Task: estimate the PET-OMat-S+D3(BJ) (machine-learned potential) result for monoclinic Ga4Nb3O16Ta in C2 (-3.6% uniaxial deformation along [001]).
Answer: volume 11 A^3/atom